Simulation summary

| formula | symmetry | theory | result |
|---|---|---|---|
| Rb2Zn(SeO4)2·6H2O | P21/c | r2SCAN meta-GGA | per-atom electron population of the occupied Rb(4p) states 6.0; Rb 4p-band center vs. VBM (occupied states) -8.11 eV; per-atom electron population of the occupied Zn(3d) states 10; Zn 3d-band center vs. VBM (occupied states) -3.17 eV; per-atom electron population of the occupied H(1s) states 0.4; H 1s-band center vs. VBM (occupied states) -6.62 eV |
| Ce₃PbSn₆ | No. 65 | r2SCAN meta-GGA | per-atom electron population of the occupied Ce(5d) states 2.3; cerium 5d band centre (filled states only, Fermi level at zero) -2.44 eV; per-atom electron population of the occupied Ce(4f) states 1.2; cerium 4f band centre (filled states only, Fermi level at zero) -0.44 eV; per-atom electron population of the occupied Pb(6s) states 1.6; lead 6s band centre (filled states only, Fermi level at zero) -8.53 eV |
| SnSbSe₃ | No. 160 | r2SCAN+rVV10 | per-atom electron population of the occupied Se(4p) states 4.4; selenium 4p band centre (filled states only, Fermi level at zero) -3.16 eV |
| ordered Pd₇In₀.₅Ga₀.₅ | No. 123 | r2SCAN meta-GGA | per-atom electron population of the occupied Pd(4d) states 9.3; palladium 4d band centre (filled states only, Fermi level at zero) -2.53 eV; per-atom electron population of the occupied In(5s) states 1.1; indium 5s band centre (filled states only, Fermi level at zero) -6.44 eV; per-atom electron population of the occupied In(5p) states 1.9; indium 5p band centre (filled states only, Fermi level at zero) -3.84 eV |
| GaCr₂O₆ | No. 136 | r2SCAN+U | per-atom electron population of the occupied Ga(4s) states 0.5; gallium 4s band centre (filled states only, Fermi level at zero) -6.39 eV; per-atom electron population of the occupied Ga(4p) states 0.7; gallium 4p band centre (filled states only, Fermi level at zero) -4.62 eV; per-atom electron population of the occupied Cr(3d) states 3.9; chromium 3d band centre (filled states only, Fermi level at zero) -3.40 eV |
| Mn₃NiRh₂As₃ | No. 38 | r2SCAN meta-GGA | per-atom electron population of the occupied Mn(3d) states 5.5; manganese 3d band centre (filled states only, Fermi level at zero) -3.29 eV; per-atom electron population of the occupied Ni(3d) states 8.9; nickel 3d band centre (filled states only, Fermi level at zero) -2.32 eV; per-atom electron population of the occupied Rh(4d) states 8.3; rhodium 4d band centre (filled states only, Fermi level at zero) -3.12 eV |
| FeCoAlSi | No. 216 | r2SCAN meta-GGA | per-atom electron population of the occupied Fe(3d) states 7.2; iron 3d band centre (filled states only, Fermi level at zero) -2.10 eV; per-atom electron population of the occupied Co(3d) states 8.1; cobalt 3d band centre (filled states only, Fermi level at zero) -2.50 eV; per-atom electron population of the occupied Al(3p) states 2.3; aluminum 3p band centre (filled states only, Fermi level at zero) -5.43 eV |
| CuAgAuAl | No. 216 | r2SCAN meta-GGA | per-atom electron population of the occupied Al(3p) states 2.7; aluminum 3p band centre (filled states only, Fermi level at zero) -4.05 eV |
| SrAu₂Al | No. 62 | r2SCAN meta-GGA | per-atom electron population of the occupied Au(5d) states 9.7; gold 5d band centre (filled states only, Fermi level at zero) -5.02 eV; per-atom electron population of the occupied Al(3p) states 2.8; aluminum 3p band centre (filled states only, Fermi level at zero) -2.99 eV |
| Sc₄SnS₂ | No. 63 | r2SCAN meta-GGA | per-atom electron population of the occupied S(3p) states 4.7; sulfur 3p band centre (filled states only, Fermi level at zero) -5.51 eV |
| BaTi₅O₁₁ | No. 14 | r2SCAN meta-GGA | per-atom electron population of the occupied Ba(5p) states 5.9; Ba 5p-band center vs. VBM (occupied states) -10.03 eV; per-atom electron population of the occupied Ti(3d) states 1.9; Ti 3d-band center vs. VBM (occupied states) -3.01 eV; per-atom electron population of the occupied O(2p) states 4.9; O 2p-band center vs. VBM (occupied states) -2.15 eV |
| Ag3CrCl2F6 | C2/m | r2SCAN+U | per-atom electron population of the occupied F(2p) states 5.6; fluorine 2p band centre (filled states only, Fermi level at zero) -3.84 eV |
| Sr₂InSn₂ | No. 128 | r2SCAN meta-GGA | per-atom electron population of the occupied Sn(5p) states 3.3; tin 5p band centre (filled states only, Fermi level at zero) -2.06 eV |
| CsCaPSe₄ | No. 11 | r2SCAN+rVV10 | per-atom electron population of the occupied Cs(5p) states 6.0; Cs 5p-band center vs. VBM (occupied states) -7.91 eV; per-atom electron population of the occupied P(3p) states 3.0; per-atom electron population of the occupied Se(4p) states 4.8; Se 4p-band center vs. VBM (occupied states) -1.84 eV |
| SrIn₂Ga₂ | No. 139 | r2SCAN meta-GGA | per-atom electron population of the occupied In(5s) states 1.1; indium 5s band centre (filled states only, Fermi level at zero) -5.72 eV; per-atom electron population of the occupied In(5p) states 2.1; indium 5p band centre (filled states only, Fermi level at zero) -3.63 eV; per-atom electron population of the occupied Ga(4s) states 1.1; gallium 4s band centre (filled states only, Fermi level at zero) -6.91 eV |
| Ti₂FeNiRh₂Al₂ | No. 115 | r2SCAN meta-GGA | per-atom electron population of the occupied Ti(3d) states 2.8; titanium 3d band centre (filled states only, Fermi level at zero) -2.68 eV; per-atom electron population of the occupied Fe(3d) states 7.0; iron 3d band centre (filled states only, Fermi level at zero) -1.76 eV; per-atom electron population of the occupied Ni(3d) states 8.9; nickel 3d band centre (filled states only, Fermi level at zero) -2.32 eV |